Crystal & System & Functional & Remark & Result \\
\hline
($\bar{1}$11)-oriented monoclinic HfO$_2$ after surface hydroxylation (2.3 × 10¹⁴ terminal and 2.3 × 10¹⁴ bridging OH groups/cm²) & Br atom (bonded to Hf) of intact adsorbed HfBr4, adsorbate coverage of 0.76 per nm² & HSE06 ΔSCF on r2SCAN+rVV10 geometries & not checked against measurements; at best metastable, as a reacted form is lower; a bond of the surface opens & Br 3d5/2 core-electron binding energy shift (ΔCEBE) relative to Br bound to Hf in an isolated HfBr$_4$ molecule -2.63 eV \\
clean Cu(111) surface & Br atom (bonded to Al, and to 2 Cu of the surface) of intact adsorbed AlBr3, adsorbate coverage of 1.14 per nm² & PBEsol ΔSCF on r2SCAN+rVV10 geometries & not checked against measurements & Br 3d5/2 binding energy shift relative to Br bonded to Al in gas-phase AlBr$_3$ (work function of the adsorbate-free surface added) -2.51 eV \\
hydroxylated α-Al$_2$O$_3$(0001) surface with 15.3 bridging OH groups per nm² & Br atom (in Br3Hf; bonded to Hf; accepting an H bond from O; Br-Hf 2.61 Å) of the adsorbed product of the step O-H* + HfBr4 → O-HfBr3* + HBr, adsorbate coverage of 0.73 per nm² & PBEsol ΔSCF on r2SCAN+rVV10 geometries & not checked against measurements; the product may have lower forms & Br 3d5/2 core-electron binding energy shift (ΔCEBE) relative to Br bound to Hf in an isolated HfBr$_4$ molecule -3.43 eV \\
clean Ru(0001) surface & Br atom (bonded to Hf, and to 3 Ru of the surface; one of 2 alike) of intact adsorbed HfBr4, adsorbate coverage of 0.99 per nm² & RPBE ΔSCF on r2SCAN+rVV10 geometries & not checked against measurements & Br 3d5/2 binding energy shift relative to Br bonded to Hf in gas-phase HfBr$_4$ (work function of the adsorbate-free surface added) -1.47 eV \\
bare Mo(110) & Br atom (bonded to 3 Mo of the surface; one of 2 alike) of reacted Br2 (split into 2 × Br (on Mo)), coverage 0.89 per nm² & PBEsol ΔSCF on r2SCAN+rVV10 geometries & not checked against measurements; other products may be lower & Br 3d5/2 core-electron binding energy shift (ΔCEBE) from Br-bound Br in Br$_2$ vapor, vacuum-referenced by adding the adsorbate-free surface's work function -3.03 eV \\
clean W(110) surface & Br atom (bonded to 3 W of the surface) of reacted HBr (split into Br (on W) and H (on W)), adsorbate coverage of 0.88 per nm² & PBEsol ΔSCF on r2SCAN+rVV10 geometries & not checked against measurements; other products may be lower & Br 3d5/2 binding energy shift relative to Br bonded to H in gas-phase HBr (work function of the adsorbate-free surface added) -2.52 eV \\
clean Rh(111) surface & Br atom (bonded to H, and to Rh of the surface) of intact adsorbed HBr, adsorbate coverage of 1.01 per nm² & RPBE ΔSCF on r2SCAN+rVV10 geometries & not checked against measurements; at best metastable, as a reacted form is lower & Br 3d5/2 binding energy shift relative to Br bonded to H in gas-phase HBr (work function of the adsorbate-free surface added) -1.87 eV \\
(2×1)-reconstructed Si(100) surface with each dimer atom capped by one Cl & Br atom (in Br3Hf; bonded to Hf; one of 3 alike) of reacted HfBr4 (split into Br3ClHf (with Cl from the slab, with no bond to the surface) and Br (on Si)), adsorbate coverage of 0.85 per nm² & HSE06 ΔSCF on r2SCAN+rVV10 geometries & not checked against measurements; other products may be lower & Br 3d5/2 core-electron binding energy shift (ΔCEBE) relative to Br bound to Hf in an isolated HfBr$_4$ molecule -0.87 eV \\
bare (010) surface of NiSi (space group Pnma, b < a and b < c) & Br atom (bonded to Si, and to Ni of the surface) of intact adsorbed SiBr4, adsorbate coverage of 0.89 per nm² & r2SCAN ΔSCF on r2SCAN+rVV10 geometries & not checked against measurements; the thin slab distorts; the surface is metastable, as it has a lower form; at best metastable, as a reacted form is lower & Br 3d5/2 binding energy shift relative to Br bonded to Si in gas-phase SiBr$_4$ (work function of the adsorbate-free surface added) -1.29 eV; initial-state component of the Br 3d5/2 binding energy shift with respect to Br bound to Si in gaseous SiBr$_4$, vacuum-referenced by adding the adsorbate-free surface's work function 1.06 eV; screening term in ΔE$_B$(Br 3d5/2) relative to Si-bound Br in SiBr$_4$(g), with the adsorbate-free work function φ added to the Fermi-referenced E$_B$ -2.35 eV \\
clean (110)-oriented RuAl surface & Br atom (bonded to 2 Ru of the surface) of adsorbed atomic Br, adsorbate coverage of 1.00 per nm² & r2SCAN ΔSCF on r2SCAN+rVV10 geometries & not checked against measurements & Br 3d5/2 binding energy shift relative to Br bonded to H in gas-phase HBr (work function of the adsorbate-free surface added) -3.74 eV; initial-state component of the Br 3d5/2 binding energy shift with respect to Br bound to H in gaseous HBr, vacuum-referenced by adding the adsorbate-free surface's work function 0.33 eV; screening term in ΔE$_B$(Br 3d5/2) relative to H-bound Br in HBr(g), with the adsorbate-free work function φ added to the Fermi-referenced E$_B$ -4.07 eV \\